Crystal  Space group  Case  Theory  Remark  Result  measured
AuCuAgBr4  No. 82  -  r2SCAN meta-GGA  -  average volume per atom 28 Å^3/atom  -
Cu3Pd2Ni2Mn  No. 99  1 + 1 superlattice  PBEsol+DMFT  -  largest screened d-shell local moment in the paramagnetic phase 3.671 μ_B; highest instantaneous on-site magnetic moment of the d electrons 3.803 μ_B  -
3R-silver gallium oxide  -  -  mBEEF  doubtful  direction-averaged hole mass m_h (harmonic mean) 0.720 m_e  -
V2SiGeO4  R-3m  1 + 1 superlattice  DFT (PBEsol)  -  density of states within about 0.4 eV of the Fermi energy 0.576 states/eV per atom  -
CuAu-ordered CuInS2  P-4m2  -  HSE06 hybrid DFT  -  calculated band-gap energy 1.2 eV  CuInS2 (chalcopyrite, I-42d): band gap 1.53 eV (300 K)
CaCoAuSiGe  Imm2  1 + 1 superlattice  DFT (PBEsol)  -  magnetization M 0.2 μB/atom  -
CdAgRbSe2  No. 119  -  DFT (PBEsol)  -  average volume per atom 26 Å^3/atom  -
RuC2  No. 59  -  AM05  -  calculated band-gap energy 0.0 eV  -
CuAgAlFeS4  I-4  1 + 1 superlattice  PBEsol+DMFT  not the ground state  largest screened d-shell local moment in the paramagnetic phase 3.237 μ_B; highest instantaneous on-site magnetic moment of the d electrons 3.341 μ_B  -
SnAlPd2  No. 26  1 + 1 superlattice  optB88-vdW  -  calculated band-gap energy 0.0 eV  -
Pd3Ni3Co2Fe2  No. 6  1 + 1 superlattice  DFT (PBEsol)  -  density of states within about 0.4 eV of the Fermi energy 1.086 states/eV per atom; spin polarisation of the electronic states near the Fermi level -61.61 %; highest spin moment of any atom 2.695 μ_B  -
vanadium digermanide  No. 139  -  HSE06 hybrid DFT  -  density of states within about 0.4 eV of the Fermi energy 0.336 states/eV per atom  -
Ga2Ni2IrRuLi2  No. 115  1 + 1 superlattice  SCAN  -  calculated band-gap energy 0.0 eV  -
RhCaSi  No. 129  -  WC  -  density of states within about 0.4 eV of the Fermi energy 0.537 states/eV per atom  -
vanadium ditelluride  No. 164  -  rVV10  -  theoretical density 6.374 g/cm3; average nearest-neighbor distance ⟨d_NN⟩ 2.742 Å; a-axis length 3.752 Å; length of lattice vector c 6.542 Å; average distance between V and its 6 nearest neighbours 2.742 Å  a = 3.689, c = 6.405 Å (CdI2 type)
Co3Pt  Pmmn  -  r2SCAN meta-GGA  -  density of states within about 0.4 eV of the Fermi energy 0.645 states/eV per atom; spin polarisation of the electronic states near the Fermi level -60.82 %; highest spin moment of any atom 2.018 μ_B  -